Simulation summary

1. manganese niobium oxide (MnNbO4) [P2/c]: CHGNet 0.3.0 (machine-learned potential) (remark: not the ground state) average volume per atom 11 Å3/atom